Calculated properties

At the the study of doping limits (r2SCAN, against HSE06's band edges) level, KGaTe2 (I4/mcm) shows an n-type doping limit below the conduction band minimum of 0.00 eV.
According to the study of doping limits (r2SCAN, against HSE06's band edges), CaAgAsO4 (Pnma) has an n-type doping limit below the conduction band minimum of 1.39 eV.